Simulation summary

Within DFT-PBEsol, diffusion of tungsten along the Σ3 (111)[11̄0] symmetrical tilt grain boundary in body-centered cubic molybdenum (remark: the same calculation in r2SCAN missed its lab check) is found to have an energy barrier for migration along [11̄0] of the pair formed by W on a Mo site and a Mo vacancy of 1.33 eV, an energy barrier for migration along [112̄] of the pair formed by W on a Mo site and a Mo vacancy of 1.33 eV, an energy barrier for W interstitial or interstitialcy migration along [11̄0] of 1.52 eV and an energy barrier for W interstitial or interstitialcy migration along [112̄] of 1.53 eV.